* CH2 adsorbed on Ir(111) precovered with 2.9 CH2CHCH2 per nm², 1.03 nm² cell: RPBE//rev-vdW-DF2 (remark: the same calculation in rev-vdW-DF2 missed its lab check on clean surfaces) formation energy ΔE_f with respect to gaseous CH₄ and H₂ 1.37 eV